crystal & system & functional & remark & Ru-Cl distance at the transition state (a bond that the reaction forms) [Å] & Ru-Cl distance at the transition state (a bond that the reaction breaks, shorter of two) [Å] & Ru-Cl distance at the transition state (a bond that the reaction breaks, longer of two) [Å] & lower bound on the transition state's imaginary frequency [cm-1] \\
\hline
Ru(10$\bar{1}$0) + 6.5 Cl nm⁻² (terrace) & etch step *RuO3 + *Cl → RuO3Cl(g) (the Ru is an adatom, and takes Cl from the terrace), 0.92 nm² cell & r²SCAN+rVV10 & r2SCAN+rVV10's magnetism here may be an artefact & 3.09 & 2.44 & 3.23 & 69 \\